According to r2SCAN ΔSCF on r2SCAN+rVV10 geometries, an O atom (in H2O, which has no bond to the surface; bonded to 2 H; donating an H bond to O) of reacted H2O2 (split into O (on Si) and H2O (with no bond to the surface)) on H/Si(100)-(2×1) (1 ML, one H per dimer atom) (coverage 0.85 per nm²) (remark: other products may be lower) has a core-level O 1s binding energy (from the vacuum level of the adsorbate-free surface, calibrated to one measured line) of 537.71 eV.

According to r2SCAN ΔSCF on r2SCAN+rVV10 geometries, a surface O atom (bonded to 3 Mo, and to W of the adsorbate; 0.1 Å above the adsorbate-free surface's top heavy atom) beside reacted W(CO)6 (split into C5O5W (on Mo and O) and CO (on Mo)) on Mo(110), with half a layer of O in threefold hollows (2×1) (coverage 0.89 per nm²) (remark: its lab check passed, but had no case like this; other products may be lower) has a core-level O 1s binding energy (from the Fermi level, calibrated to one measured line) of 530.77 eV.

According to PBEsol ΔSCF on r2SCAN+rVV10 geometries, a surface O atom (bonded to Ga, and to Hf of the adsorbate; level with the adsorbate-free surface's top heavy atom) beside the adsorbed product of the step O-H* + HfCl4 → O-HfCl3* + HCl on GaAs(110), with one OH on each top Ga and one H on each top As (coverage 0.74 per nm²) (remark: its lab check passed, but had no case like this; the surface is metastable, as it has a lower form; the product may have lower forms) has a core-level O 1s binding energy (from the vacuum level of the adsorbate-free surface, calibrated to one measured line) of 534.90 eV.

At the r2SCAN ΔSCF on r2SCAN+rVV10 geometries level, a surface O atom (bonded to Ga, and to Al of the adsorbate; 0.4 Å below the adsorbate-free surface's top heavy atom) beside the adsorbed product of the step AlMe2* → AlMe* + Me* (earlier: AlMe3 monomer dissociates at its bond to Me) on bare amorphous InGaZnO4 (coverage 0.86 per nm²) (remark: its lab check passed, but had no case like this; one small patch, and a learned potential made the glass; the product may have lower forms) shows a core-level O 1s binding energy (from the vacuum level of the adsorbate-free surface, calibrated to one measured line) of 536.07 eV, a core-level O 1s binding-energy shift (relative to the substrate's own line) of 0.03 eV, an initial-state part of the O 1s shift (relative to the substrate's own line) of -0.74 eV and a final-state (screening) part of the O 1s shift (relative to the substrate's own line) of 0.77 eV.

At the PBEsol ΔSCF on r2SCAN+rVV10 geometries level, an O atom (in O2; bonded to O, and to Si of the surface) of reacted O2 (turned into CH3O2 (with CH3 from the slab, on Si)) on amorphous SiO₂ surface at a coverage of 4.1 Si-CH₃ groups per nm² (coverage 0.69 per nm²) (remark: its lab check passed, but had no case like this; one small patch, and a learned potential made the glass; other products may be lower) shows a core-level O 1s binding energy (from the vacuum level of the adsorbate-free surface, calibrated to one measured line) of 538.32 eV and a core-level O 1s binding-energy shift (relative to the substrate's own line) of 1.01 eV.

At the PBEsol ΔSCF on r2SCAN+rVV10 geometries level, an O atom (bonded to H and C; donating an H bond to O) of gaseous hexafluoroacetylacetone (enol) (Hhfac) (isolated molecule) shows a core-level O 1s binding energy (from the vacuum level, calibrated to one measured line) of 540.40 eV and a core-level O 1s binding-energy shift (relative to O bonded to 2 H in gaseous H2O) of 0.50 eV.

At the RPBE ΔSCF on r2SCAN+rVV10 geometries level, an O atom (bonded to C, and to Ti of the surface; O-C 1.22 Å, O-surface Ti 2.14 Å; one of 2 alike) of intact adsorbed tricarbonyl(2,3-dimethylbutadiene)ruthenium on bare TiN(100) (coverage 0.86 per nm²) (remark: its lab check passed, but had no case like this) shows a core-level O 1s binding energy (from the Fermi level, calibrated to one measured line) of 532.24 eV.

At the HSE06 ΔSCF on r2SCAN+rVV10 geometries level, an O atom (in ClMoO2; bonded to Mo) of the adsorbed product of the step O-H* + MoO2Cl2 → O-MoO2Cl* + HCl on hydroxylated monoclinic ZrO₂(001) surface (7.5 bridging OH/nm²) (coverage 0.93 per nm²) (remark: its lab check passed, but had no case like this; the product may have lower forms) shows a core-level O 1s binding energy (from the vacuum level of the adsorbate-free surface, calibrated to one measured line) of 535.72 eV and a core-level O 1s binding-energy shift (relative to the substrate's own line) of 0.68 eV.